Simulation summary

| compound | system | theory | remark | surface stress along the cell's 2.90 Å edge (positive if tensile) [N/m] | surface stress perpendicular to the cell's 2.90 Å edge (positive if tensile) [N/m] | magnitude of the shear surface stress along the cell's 2.90 Å edge [N/m] |
|---|---|---|---|---|---|---|
| a free-standing (-201) film of 4 cation layers cut from θ (C2/m) Al2O3 | indexed on a 11.8 × 2.9 × 5.6 Å cell, bare | r2SCAN+rVV10 | not checked against measurements | -4.34 | -1.96 | 0.00 |